Simulation summary

r2SCAN+D3(BJ)-ATM run on Re3 S4 Sn1 Te4 (space group R3m, no. 160), Bi_Te (next to 2 Re and 1 Sn), substituted fraction x = 1/16 finished: density of states within about 0.4 eV of the Fermi energy = 0.401 states/eV per atom
SG4 run on Hf1 N2 Nb2 W1 (space group P4mm, no. 99), S_N (next to 4 Hf, 1 Nb and 1 W), substituted fraction x = 1/8 (remark: doubtful: it includes the strain energy of another functional's geometry) finished: substitution energy E_sub = 2.3 eV
r²SCAN run on Ti2ZnGe3 (space group Amm2), (010) surface, 5.5 Å film (remark: doubtful: the cells may differ in a second way, such as a distortion that only some of them made, so their differences needn't come from the stated change) finished: specific surface energy = 1.9 J m⁻²
r²SCAN run on Ni2 P1 Pd1 (space group Cmcm, no. 63) finished: a = 3.461 angstrom, unit cell dimension b = 8.433 angstrom, length of lattice vector c = 6.484 angstrom, D_calc = 8.942 g/cc, mean nearest-neighbour (NN) spacing = 2.267 angstrom, minimum distance between any two atoms = 2.226 angstrom